According to SCAN, ordered MoS0.5Se1.5 in P-6m2, hexagonal ((0001) plane strained biaxially by -1%) has a calculated energy gap of 0.5 eV. According to GGA-PBEsol, Ti2RhCu in P4/mmm has a ρ of 7.653 g/cm3, a nearest-neighbor distance averaged over all atoms of 2.637 Å, a lattice constant a of 3.003 Å, a c-axis lattice parameter of 6.310 Å and a mean bond length between the Rh site and its 8 nearest neighbours of 2.662 Å.